1. monoclinic hafnium dioxide (P21/c), oxygen–tungsten defect pair (O(i)–W(Hf)), charge -1, spin 1/2, about C1 symmetry, nucleus: O with 3 Hf at 2.17 to 2.27 Å and 1 W at 2.25 Å, 2.25 Å from the atom with the most spin: r2SCAN on HSE06 geometries (remark: in a test radical the isotropic part was over 25% off the all-electron value) ¹⁷O Fermi contact term -5.13 MHz, electron–nuclear dipolar coupling constant T for ¹⁷O (A∥ = A_iso + 2T) -2.97 MHz
2. θ-aluminium oxide, vacancy–gallium defect pair (V(O)–Ga(Al)), charge -1, spin 1/2, on the Al site with 4 O at a mean 1.77 Å and the O site with 3 Al at a mean 1.79 Å, about C1 symmetry, nucleus: O with 3 Al at 1.75 to 1.86 Å, 3.37 Å from the atom with the most spin: r2SCAN on HSE06 geometries (remark: in a test radical the isotropic part was over 25% off the all-electron value) ¹⁷O Fermi contact term -37.3 MHz, electron–nuclear dipolar coupling constant T for ¹⁷O (A∥ = A_iso + 2T) -2.56 MHz
3. magnesia, vacancy–gallium defect pair (V(Mg)–Ga(Mg)), charge 0, spin 1/2, about Cs symmetry, nucleus: O with 5 Mg at 2.13 to 2.23 Å, with the most spin: HSE06 hybrid DFT (remark: HSE06, which gave the structure, may spread the hole too far) ¹⁷O Fermi contact term -47.2 MHz, electron–nuclear dipolar coupling constant T for ¹⁷O (A∥ = A_iso + 2T) -116 MHz, quadrupolar coupling constant χ of oxygen-17 -14.5 MHz, EFG asymmetry parameter η 0.01, ∫(ρ↑ − ρ↓) dV over the atom's Voronoi cell 0.779 electrons, s-projected spin magnetization within the atom's PAW sphere 0.012 electrons
4. baddeleyite (zirconium oxide), vacancy–calcium defect pair (V(O)–Ca(Zr)), charge +1, spin 1/2, on the O site with 3 Zr at a mean 2.09 Å, about C1 symmetry, nucleus: O with 2 Zr at 1.98 to 2.08 Å and 1 Ca at 2.27 Å, 2.83 Å from the atom with the most spin: PBEsol on HSE06 geometries (remark: this charge is never the stable one) ¹⁷O Fermi contact term -5.11 MHz, electron–nuclear dipolar coupling constant T for ¹⁷O (A∥ = A_iso + 2T) -10.7 MHz, quadrupolar coupling constant χ of oxygen-17 1.58 MHz, ∫(ρ↑ − ρ↓) dV over the atom's Voronoi cell 0.069 electrons
5. beta-gallia, zinc–iron defect pair (Zn(Ga)–Fe(Ga)), charge +1, spin 3/2, on the Ga site with 4 O at a mean 1.84 Å and the Ga site with 6 O at a mean 2.00 Å, about C1 symmetry, nucleus: O with 1 Fe at 1.72 Å, 1 Zn at 2.07 Å and 1 Ga at 2.10 Å, 1.72 Å from the atom with the most spin: r2SCAN on HSE06 geometries (remark: the ground state is unsure; in a test radical the isotropic part was over 25% off the all-electron value) ¹⁷O Fermi contact term -15.5 MHz, electron–nuclear dipolar coupling constant T for ¹⁷O (A∥ = A_iso + 2T) 11.5 MHz